Simulation summary

* ordered Ba0.5Sr0.5Al2S2Se2 [C222, no. 21]: r2SCAN meta-GGA E_f -1.6 eV/atom
* IrRu2O6 [P-3m1, no. 164], -0.8% biaxial strain parallel to (0001): PBEsol+DMFT largest lasting magnetic moment of any d shell in the paramagnetic regime 0.088 μ_B, maximum equal-time d-shell moment 1.275 μ_B, mass enhancement m*/m 1.068
* Ga2CuTe4 [Ama2, no. 40]: HISS (remark: doubtful: it includes the strain energy of another functional's geometry) energy difference ΔE with respect to the I-42m ordered configuration 7.787 meV per atom
* ordered Sn0.5Ge0.5S0.5Se1.5 [P21/m, no. 11], +1.5% biaxial strain parallel to (100): B1WC computed electronic band gap 1.1 eV
* YTeSe2O [P4/nmm]: HSE06 hybrid DFT (remark: doubtful: it includes the strain energy of another functional's geometry) E_f -1.6 eV/atom
* Ta12AlSi5C6 [P-62m]: DFT (PBEsol) E_f -0.6 eV/atom
* Sn3HfS3Se5 [P3m1], +2% biaxial strain in the (0001) plane: r²SCANh computed electronic band gap 1.5 eV
* RbCd4Bi3 [P4/mmm]: TM D(E) averaged from about 0.2 eV below to about 0.2 eV above EF 0.164 states/eV per atom
* S [P3221, no. 154], +1.5% biaxial strain parallel to (11-20): B3LYP computed electronic band gap 3.5 eV; vs experiment: unstrained S (Fddd): band gap 2.6 eV (300 K)
* Heusler GaFeCo2: DFT-LDA B0 236 GPa
* Si7C [Pmm2]: r2SCAN meta-GGA volume per atom 17 Å^3/atom
* MoNb2TaAs4 [Pmm2, no. 25]: PBEsol+SOC (remark: doubtful: the average over energy may be far from the value at the Fermi level itself, and can even change the other way) D(E) averaged from about 0.2 eV below to about 0.2 eV above EF 0.374 states/eV per atom